DFT results

With r²SCAN+rVV10, we obtain for the clean Mo(110) surface after uptake of 10.7 Br atoms/nm² (0.84 nm² supercell) (remark: from a provisional projection) a mean ICOHP for Br-Mo pairs where the added Br binds to 3 Mo of -2.24 eV and a ⟨ICOBI⟩(Br–Mo), added Br, CN_Mo = 3 of 0.35.